Simulation summary

pristine anatase TiO2(101), ordered monolayer of the thiol C6H6S (R-SH → RS* + H*, R = phenyl, H* on a surface anion), 3.45 × 10¹⁴ molecules/cm², 2 per cell; BEEF-vdW on rev-vdW-DF2 geometries (remark: this kind of calculation missed its lab check; such changes were mostly too negative); ΔWF upon coating (vacuum-level offset, band bending not included): -0.43 eV
α-Al2O3 (surface orientation (0001), no adsorbates), ordered monolayer of the sulfonic acid C10H5F17O3S (R-SO3H → RSO3* + H*, R = 1H,1H,2H,2H-perfluorodecyl, H* on a surface anion), 2.56 × 10¹⁴ molecules/cm², 1 per cell; optB88-vdW on rev-vdW-DF2 geometries (remark: this kind of calculation missed its lab check; such changes were mostly too negative); ΔWF upon coating (vacuum-level offset, band bending not included): 0.24 eV
HfO2(-111) (monoclinic, clean surface), ordered monolayer of the carboxylic acid C12H24O3 (R-COOH → RCOO* + H*, R = 11-hydroxyundecyl, H* on a surface anion), 4.58 × 10¹⁴ molecules/cm², 2 per cell; optB88-vdW on rev-vdW-DF2 geometries (remark: this kind of calculation missed its lab check; such changes were mostly too negative); ΔWF upon coating (vacuum-level offset, band bending not included): -0.50 eV
bare Cu(111), ordered monolayer of the thiol C18H38S (R-SH → RS* + ½ H2, R = octadecyl), 3.64 molecules per nm², 1 per cell; optB88-vdW on rev-vdW-DF2 geometries (remark: this kind of calculation missed its lab check; without the metal adatoms that real thiolates bind; such changes were mostly too negative; noisy by about 0.05 eV); work function shift ΔΦ on coating: -0.97 eV
bare (110)-oriented molybdenum surface, ordered monolayer of the phosphonic acid C11H25O3P (R-PO(OH)2 → RPO3H* + ½ H2, R = undecyl), 4.09 × 10¹⁴ molecules/cm², 2 per cell; BEEF-vdW on rev-vdW-DF2 geometries (remark: this kind of calculation missed its lab check; such changes were mostly too negative); work function shift ΔΦ on coating: -2.21 eV
bare (0001)-oriented ruthenium surface, ordered monolayer of the thiol C2H6S (R-SH → RS* + ½ H2, R = ethyl), 5.29 × 10¹⁴ molecules/cm², 1 per cell; rev-vdW-DF2 (remark: this kind of calculation missed its lab check; such changes were mostly too negative); work function shift ΔΦ on coating: -2.47 eV
bare (110)-oriented tungsten surface, ordered monolayer of the amine C18H39N (R-NH2 → RNH2*, R = octadecyl), 3.54 × 10¹⁴ molecules/cm², 1 per cell; BEEF-vdW on rev-vdW-DF2 geometries (remark: this kind of calculation missed its lab check; such changes were mostly too negative); work function shift ΔΦ on coating: -2.58 eV